r2SCAN+rVV10 run on I4/mmm Pa(110) on P63/mmc MoS2(0001) finished: shortest nearest-neighbor distance across the interface = 2.78 Å, interface dipole = -1.23 eV
HSE06 with spin–orbit coupling run on CdS0.875Te0.125/MgSe heterojunction, strained to InP (001) finished: band offset CBM(second layer) − CBM(first layer) = 1.234 eV, band offset VBM(first layer) − VBM(second layer) = 0.663 eV, calculated bandgap of the first layer = 1.626 eV, calculated bandgap of the second layer = 3.524 eV
r²SCAN run on Na/BeTe(001) Schottky contact finished: energy per unit interface area = -1.80 J m⁻²
r2SCAN+rVV10 run on cubic SrMnO3(100) covered by orthorhombic CaTiO3(010) finished: separation work = 3.54 J m⁻², shortest nearest-neighbor distance across the interface = 1.85 Å, interface dipole = -3.02 eV
r2SCAN+rVV10 run on trigonal Se(10-10) covered by hexagonal Hf(10-10) finished: shortest nearest-neighbor distance across the interface = 2.52 Å, interface dipole = -1.02 eV
r2SCAN+rVV10 run on orthorhombic Sr3SiO(100) covered by hexagonal Nb3Se4(10-10) (remark: this method failed a lab check: work of separation) finished: separation work = 1.20 J m⁻²
r2SCAN+rVV10 with HSE06 band edges run on Pnma MoO3(100) on P63mc CdSe(11-20) finished: band offset VBM(film) − VBM(substrate) = -2.51 eV, band offset CBM(film) − CBM(substrate) = -0.76 eV
r2SCAN+rVV10 run on hexagonal Si3N4(10-10) covered by cubic BeS(110) finished: separation work = 1.18 J m⁻², shortest nearest-neighbor distance across the interface = 1.60 Å, interface dipole = 0.00 eV
r2SCAN+rVV10 with HSE06 band edges run on orthorhombic Ca2SiO4(100)/cubic AlAs(110) finished: band offset VBM(film) − VBM(substrate) = -1.64 eV, band offset CBM(film) − CBM(substrate) = 2.31 eV
r2SCAN with hybrid band edges run on NbO1.82N0.45/GaN insulator-semiconductor interface (remark: a learned potential made the glass) finished: band offset VBM(semiconductor) − VBM(insulator) = 0.265 eV
a dielectric-dependent hybrid with spin–orbit coupling run on LaGa0.25Y0.75O3/SrHfO3 on BaHf0.25Ti0.75O3(001) (remark: this method failed a lab check: barrier for electrons) finished: band offset CBM(second layer) − CBM(first layer) = -0.495 eV
r2SCAN with hybrid band edges run on Al0.5Y0.5O1.29N0.14/Ge insulator-semiconductor interface (remark: a learned potential made the glass; this method failed its lab check) finished: band offset CBM(insulator) − CBM(semiconductor) = 2.642 eV, band offset VBM(semiconductor) − VBM(insulator) = 2.221 eV